formula	symmetry	system	method	result
tetragonal Ag-Pt compound AgPt	P4/nmm	constrained to the RuPt lattice	DFT (r2SCAN)	mean nearest-neighbor separation 2.715 angstrom; Ag-site bond length averaged over the 12 nearest neighbours 2.738 angstrom
Sr2OI2	Ibam	+2% biaxial strain in the (100) plane, other dimensions held	DFT (r2SCAN)	mean nearest-neighbor separation 2.823 angstrom; d$_{min}$(O–first shell) 2.396 angstrom; first-shell O bond distance (max.) 2.396 angstrom
tetragonal Pb$_3$GeSe$_4$	P4/mmm	constrained to the Pb$_3$SnSe$_4$ lattice	DFT (r2SCAN)	mean nearest-neighbor separation 2.976 angstrom; Ge-site bond length averaged over the 6 nearest neighbours 3.010 angstrom
CdAl2S4	I-4	on the lattice of CdAl2Se4	DFT (r2SCAN)	mean nearest-neighbor separation 2.349 angstrom; S-site bond length averaged over the 3 nearest neighbours 2.416 angstrom
tetragonal Li$_2$BaSe$_2$ (lithium barium selenide)	I4/mmm	constrained to the Li$_2$BaTe$_2$ lattice	hybrid DFT (HSE06)	mean nearest-neighbor separation 2.933 angstrom; Se-site bond length averaged over the 4 nearest neighbours 2.737 angstrom
MgHfN2	I41/amd	+3.6% uniaxial strain along [100], other dimensions held	DFT (r2SCAN)	mean nearest-neighbor separation 2.188 angstrom; d$_{min}$(Hf–first shell) 2.178 angstrom; first-shell Hf bond distance (max.) 2.284 angstrom
Ba2ScZrO6	C2/m	on the lattice of Ba2YZrO6	DFT-PBEsol	mean nearest-neighbor separation 2.299 angstrom; Sc-site bond length averaged over the 6 nearest neighbours 2.144 angstrom
orthorhombic W-Mo-Rh-Cu compound WMoRhCu	Pmmm	constrained to the WMoRhPt lattice	DFT (r2SCAN)	mean nearest-neighbor separation 2.717 angstrom; Cu-site bond length averaged over the 12 nearest neighbours 2.761 angstrom
Sb2O3	P21/c	-3.6% biaxial strain in the (010) plane, other dimensions held	rVV10	mean nearest-neighbor separation 2.059 angstrom; d$_{min}$(O–first shell) 2.054 angstrom; first-shell O bond distance (max.) 2.441 angstrom
trigonal CdZn$_5$S$_4$Se$_2$	P3m1	[11$\bar{2}$0], [1$\bar{1}$00] shear strain component = +2.25%	hybrid DFT (HSE06)	mean nearest-neighbor separation 2.389 angstrom; d$_{min}$(Cd–first shell) 2.529 angstrom; first-shell Cd bond distance (max.) 2.576 angstrom
orthorhombic Au$_2$SiS$_3$	Cmc2$_1$	constrained to the Ag$_2$SiS$_3$ lattice	DFT-PBEsol	mean nearest-neighbor separation 2.183 angstrom; Au-site bond length averaged over the 4 nearest neighbours 2.716 angstrom
rhombohedral Hg$_4$ZnS$_2$Te$_3$	R3m	constrained to the Cd$_4$ZnS$_2$Te$_3$ lattice	DFT (r2SCAN)	mean nearest-neighbor separation 2.631 angstrom; Hg-site bond length averaged over the 4 nearest neighbours 2.698 angstrom
TiPt2S2Se4	P3m1	on the lattice of HfPt2S2Se4	r²SCAN+D3(BJ)	mean nearest-neighbor separation 2.488 angstrom; Ti-site bond length averaged over the 6 nearest neighbours 2.533 angstrom
rhombohedral In$_3$Ga$_2$As$_5$ (indium gallium arsenide)	R3m	(0001) biaxial strain, ε$_∥$ = +3%, ε$_⊥$ = 0	DFT (r2SCAN)	mean nearest-neighbor separation 2.574 angstrom; d$_{min}$(As–first shell) 2.475 angstrom; first-shell As bond distance (max.) 2.674 angstrom
HfNb2N	P4/nmm	+3% biaxial strain in the (001) plane, other dimensions held	DFT (r2SCAN)	mean nearest-neighbor separation 2.341 angstrom; d$_{min}$(N–first shell) 2.169 angstrom; first-shell N bond distance (max.) 2.387 angstrom
hexagonal Ta-Ti compound Ta$_4$Ti$_3$	P6/mmm	constrained to the Ta$_4$V$_3$ lattice	DFT (r2SCAN)	mean nearest-neighbor separation 2.602 angstrom; Ti-site bond length averaged over the 4 nearest neighbours 2.485 angstrom
Ga3PAs2	Cmc21	on the lattice of Al3PAs2	DFT (r2SCAN)	mean nearest-neighbor separation 2.399 angstrom; Ga-site bond length averaged over the 4 nearest neighbours 2.430 angstrom
In2Al2N3As	Cmm2	on the lattice of Ga2Al2N3As	DFT (r2SCAN)	mean nearest-neighbor separation 1.967 angstrom; In-site bond length averaged over the 4 nearest neighbours 2.184 angstrom
tetragonal Y-Ag-Cd compound Y$_4$AgCd	P4/mmm	constrained to the Y$_4$AgIn lattice	DFT (r2SCAN)	mean nearest-neighbor separation 3.192 angstrom; Cd-site bond length averaged over the 12 nearest neighbours 3.356 angstrom
tetragonal ScZrTi$_2$As$_2$ (scandium zirconium titanium arsenide)	I4mm	constrained to the ScZrTi$_2$Sb$_2$ lattice	DFT (r2SCAN)	mean nearest-neighbor separation 2.852 angstrom; As-site bond length averaged over the 9 nearest neighbours 2.892 angstrom
rhombohedral Mg$_7$Se$_2$Te$_5$	R3m	[11$\bar{2}$0], [0001] shear strain component = +3.6%	hybrid DFT (HSE06)	mean nearest-neighbor separation 2.695 angstrom; d$_{min}$(Mg–first shell) 2.576 angstrom; first-shell Mg bond distance (max.) 2.796 angstrom
cubic ZrMnCoGe (zirconium manganese cobalt germanide)	F$\bar{4}$3m	(001) biaxial strain, ε$_∥$ = +3%, ε$_⊥$ = 0	hybrid DFT (HSE06)	mean nearest-neighbor separation 2.644 angstrom; d$_{min}$(Zr–first shell) 2.644 angstrom; first-shell Zr bond distance (max.) 2.644 angstrom
orthorhombic Y$_2$Pd$_4$SnSi$_3$ (yttrium palladium tin silicide)	Amm2	constrained to the Y$_2$Mn$_4$SnSi$_3$ lattice	DFT (r2SCAN)	mean nearest-neighbor separation 2.509 angstrom; Pd-site bond length averaged over the 6 nearest neighbours 2.568 angstrom
YTiN2	R-3m	on the lattice of YHfN2	DFT (r2SCAN)	mean nearest-neighbor separation 2.300 angstrom; Ti-site bond length averaged over the 6 nearest neighbours 2.251 angstrom